DFT results

TiO(NO$_3$)$_2$ (titanyl nitrate) (space group P-3); r2SCAN+rVV10; net magnetization 0.00 μB per atom
tantalum molybdenum oxide TaMoO (space group P4/mmm); r2SCAN; net magnetization 0.00 μB per atom
intermetallic Rh$_7$IrAl$_8$ (space group R3m); r2SCAN; net magnetization 0.00 μB per atom
Co2Ni (space group Pnma); PBEsol; net magnetization 1.30 μB per atom
copper iridium oxide CuIrO$_3$ (space group P2/m); r2SCAN (remark: the magnetic order is undecided); net magnetization 0.02 μB per atom
intermetallic Mg$_3$Au (space group Pm-3n); r2SCAN; net magnetization 0.00 μB per atom
Ag2RhHfO5 (space group P21/m); r2SCAN; net magnetization 0.00 μB per atom
PrCoO3 (space group R-3c); r2SCAN+U (remark: 4f moments left out); net magnetization 0.00 μB per atom
radium titanium fluoride RaTiF$_6$ (space group F-43m); PBEsol; net magnetization 0.00 μB per atom
Ag2InGe (space group Cmmm); r2SCAN; net magnetization 0.00 μB per atom
Bi$_4$Lu$_2$Sr$_4$BaO$_{18}$ (space group P2$_1$); r2SCANh; net magnetization 0.00 μB per atom
Bi3GaTe6 (space group Cm); r2SCAN+rVV10 (remark: the magnetic order is undecided); net magnetization 0.01 μB per atom